## an O vacancy with added 2 F near the interface of amorphous La2O3 on amorphous HfO2, 0.5 Å into the amorphous HfO2 from interface 1
r²SCAN results
remark: one site in one model; a lower structure may be missing; includes a wider rearrangement of the stack; not checked against measurements
binding energy (positive if bound) relative to 2 separate atoms of interstitial F 5.8 Å into the amorphous HfO2 (Fermi level at mid-gap of amorphous La2O3): 3.57 eV